We ran r2SCAN on RbKZnO2 (I4mm, No. 107) and found that its formation energy is -1.4 eV per atom. We ran r2SCAN on PtAu4 (I4/m, No. 87) (-1.5% biaxial strain parallel to (100)) (remark: without LO-TO splitting) and found that its highest phonon wavenumber at q = 0 (without LO–TO splitting) is 139 cm-1. When Ru2TiMoSi4 (Pm, No. 6) is calculated with r2SCAN, the ρ is 6.945 g/cm³, the average nearest-neighbour interatomic distance is 2.403 Å, the a-axis length is 4.671 Å, the lattice constant b is 3.970 Å, the c is 5.910 Å and the lattice parameter β (conventional cell) is 90.77 degrees. When Cd2Pb2SSe3 (P3m1) is calculated with SevenNet-0 (machine-learned potential), the K0 is 33 GPa. We ran r2SCAN+rVV10 on Mg2ZnCd3Se3Te3 (Cm, No. 8) (remark: doubtful: it includes the strain energy of another functional's geometry) and found that its formation energy is -0.8 eV per atom. When PbGe2Si5 (P3m1, No. 156) is calculated with vdW-DF-cx, the N(E) within ~0.2 eV of EF is 0.227 states/eV per atom. We ran BLYP on AlPdNiIn (F-43m, No. 216) and found that its atomic volume is 16 Å^3/atom. We ran SevenNet-l3i5 (machine-learned potential) on Ti2RhPtGa2 (P-6m2, No. 187) and found that its formation energy is -0.8 eV per atom. We ran PBEsol on MgCdZn4Se4STe (P1, No. 1) and found that its mean electronic dielectric constant ε∞ is 6.894 and its long-wavelength refractive index n∞ averaged over polarisation directions is 2.626. When CdAlSiN3 (P21) (+3% biaxial strain in the (100) plane) is calculated with HSE06, the lowest ω_opt(Γ) (< 0 if imaginary) is 109.6 cm-1. We ran PBEsol on Zr2Pt2GaSb (I-42d, No. 122) (+1.6% axial strain in the [110] direction) and found that its atomic volume is 20 Å^3/atom. We ran r2SCAN on Fr2MoOI5 (I4mm, No. 107) (remark: not the ground state) and found that its magnetization M is 0.1 μB/atom. When MoIr (Amm2, No. 38) is calculated with PBEsol, the N(E) within ~0.2 eV of EF is 0.745 states/eV per atom. We ran HISS+SOC on ordered In0.5Al0.5P (I-42d, No. 122) (-1.5% biaxial strain parallel to (001)) (remark: without LO-TO splitting) and found that its highest phonon wavenumber at q = 0 (without LO–TO splitting) is 464 cm-1. When Al3BN2As2 (Cm, No. 8) is calculated with PBEsol, the lowest ω_opt(Γ) (< 0 if imaginary) is 87.17 cm-1. When hcp cobalt (P63/mmc, No. 194) is calculated with PBEsol+DMFT, the largest lasting magnetic moment of any d shell in the paramagnetic regime is 0.639 Bohr magnetons, the max. instantaneous d moment is 1.583 Bohr magnetons and the quasiparticle mass renormalization is 2.009.